First-principles data

Crystal  Method  Remark  Log10 of the rate constant in cm³ molecule⁻¹ s⁻¹ (100 °C, high-pressure limit)  Log10 of the rate constant in cm³ molecule⁻¹ s⁻¹ (200 °C, high-pressure limit)  Log10 of the rate constant in cm³ molecule⁻¹ s⁻¹ (300 °C, high-pressure limit)  Log10 of the rate constant in cm³ molecule⁻¹ s⁻¹ (400 °C, high-pressure limit)
the gas-phase addition MoO2Cl2 + HCOOH → MoO(HCOO)(OH)Cl2  transition-state theory with Eckart tunneling on PBE0-D3(BJ)//ωB97X-D3(BJ)  not checked against measurements; may be far slower at low pressure  -16.8  -16.5  -16.2  -16.0
gas-phase reaction between ScCl3 and GeH3 yielding ScCl2 and GeH3Cl by abstraction  transition-state theory with Eckart tunneling on CCSD(T)//ωB97X-D3(BJ)  not checked against measurements; in ωB97M-V at 300 °C it's limited by the products' separation, so only an upper bound; overstated, as the saddle lies below the reactants; its basis overbinds saddles with such heavy atoms, so the barrier is probably too low  -25.2  -22.0  -19.8  -18.3